Computed values

Formula	Space group	Case	Method	Remark	NQCC of ¹¹⁵In [MHz]	EFG asymmetry (Vxx − Vyy)/Vzz	Site spin magnetisation (Voronoi-cell integration) [electrons]	s contribution to the site's PAW-sphere spin magnetisation [electrons]	l = 1 component of the spin population in the atom's PAW sphere [electrons]	Atomic d spin population ρd (PAW sphere) [electrons]
bixbyite indium oxide	Ia-3	magnesium–magnesium complex (Mg_In–Mg_In), charge -1, spin 1/2, on the In site with 6 O at a mean 2.18 Å and the In site with 6 O at a mean 2.19 Å, about C1 symmetry, nucleus: In with 5 O at 2.11 to 2.20 Å, 2.56 Å from the atom with the most spin	hybrid DFT (HSE06)	this charge is never the stable one	127	0.52	-0.003	-0.009	-0.006	0.008